DFT results

## Sr$_2$Nb$_5$O$_9$ (space group P4/mmm)
r²SCAN results
remark: has imaginary modes
most imaginary phonon frequency: -32 cm-1

## BiMg$_2$CrO$_6$ (space group Cmcm)
r2SCAN+U results
remark: has imaginary modes
most imaginary phonon frequency: -46 cm-1

## Mg3Au (space group P63/mmc)
r²SCAN results
remark: has imaginary modes
most imaginary phonon frequency: -78 cm-1
highest phonon frequency: 325 cm-1

## AcHgIO$_6$ (space group P312)
r²SCAN results
remark: has imaginary modes
most imaginary phonon frequency: -31 cm-1
highest phonon frequency: 711 cm-1
highest longitudinal phonon frequency at gamma: 711 cm-1

## cubic perovskite RbPbF$_3$
r²SCAN results
remark: has imaginary modes
most imaginary phonon frequency: -95 cm-1
highest phonon frequency: 444 cm-1
highest longitudinal phonon frequency at gamma: 372 cm-1

## Bi$_3$O$_2$Se$_3$ (space group I4/mmm)
r2SCAN+rVV10 results
remark: has imaginary modes
most imaginary phonon frequency: -10 cm-1
highest phonon frequency: 481 cm-1

## ordered In$_2$Se$_{2.5}$S$_{0.5}$ (space group C2/m)
r2SCAN+rVV10 results
remark: has imaginary modes
most imaginary phonon frequency: -46 cm-1

## K$_2$SbF$_5$ (space group Cmcm)
r²SCAN results
remark: has imaginary modes
most imaginary phonon frequency: -40 cm-1
highest phonon frequency: 571 cm-1
highest longitudinal phonon frequency at gamma: 571 cm-1

## Ag$_2$Bi$_2$O$_2$SeS (space group P4mm)
r²SCAN results
remark: has imaginary modes
most imaginary phonon frequency: -22 cm-1
highest phonon frequency: 494 cm-1
highest longitudinal phonon frequency at gamma: 494 cm-1

## BaAgF6 (space group R-3m)
r²SCAN results
remark: has imaginary modes
most imaginary phonon frequency: -345 cm-1

## NaCoZr$_2$F$_{11}$ (space group C2/m)
r2SCAN+U results
remark: has imaginary modes
most imaginary phonon frequency: -66 cm-1
highest phonon frequency: 671 cm-1
highest longitudinal phonon frequency at gamma: 671 cm-1

## Bi$_3$FeO$_6$ (space group Cmc2$_1$)
r2SCAN+U results
remark: has imaginary modes
most imaginary phonon frequency: -91 cm-1
highest phonon frequency: 650 cm-1
highest longitudinal phonon frequency at gamma: 650 cm-1